Calculated properties

When orthorhombic strontium metavanadate [Pnma] is calculated with derived from AMSET without the carriers' screening of phonons (r2SCAN's bands fitted to HSE06's, with spin-orbit coupling), and from the phonons' Boltzmann equation (r2SCAN), the n-type zT_max at 900 K with κ$_{lat}$ extrapolated from 300 K is 0.106.

When rhombohedral Mg$_{2}$SeS [R$\bar{3}$m] (temperature: 900, bands: hse06, carriers: electrons, doping: 19) is calculated with derived from AMSET without the carriers' screening of phonons (r2SCAN's bands fitted to HSE06's, with spin-orbit coupling), and from the phonons' Boltzmann equation (r2SCAN+rVV10), the n-type zT_max at 900 K with κ$_{lat}$ extrapolated from 300 K is 0.337.

We ran derived from AMSET without the carriers' screening of phonons (r2SCAN's bands fitted to HSE06's, with spin-orbit coupling), and from the phonons' Boltzmann equation (r2SCAN) on monoclinic ZnMg$_{4}$Se$_{5}$ [P2$_{1}$] (temperature: 300) and found that its n-type zT_max at 900 K with κ$_{lat}$ extrapolated from 300 K is 0.095.

We ran derived from AMSET without the carriers' screening of phonons (r2SCAN's bands fitted to HSE06's, with spin-orbit coupling), and from the phonons' Boltzmann equation (r2SCAN) on orthorhombic zinc silicon nitride [Pna2$_{1}$] and found that its n-type zT_max at 900 K with κ$_{lat}$ extrapolated from 300 K is 0.0199.